DFT results

## amorphous-phase InGaZnO₄, O atom (bonded to 2 In and 1 Ga; 2.93 Å from the defect) at an O vacancy holding one H (charge -1; as H on metal; the missing O was bonded to 3 In and 1 Zn; nearest metals Zn at 1.6 Å, In at 2.0 Å, In at 2.3 Å, In at 2.5 Å and Ga at 3.6 Å)
HSE06 on r2SCAN geometries results
remark: such values missed their lab check; a learned potential made the glass; metals trap two of the electrons, and in HSE06 such forms are almost never as stable as charge +1
C_Q(¹⁷O): 4.64 MHz